[PBEsol+D3(BJ)] Zn3Ga3Sb2AsS3 (Cm) (remark: doubtful: it includes the strain energy of another functional's geometry): energy of mixing from ZnGaAsS and ZnGaSbS in the R3m structure = 1.874 meV/atom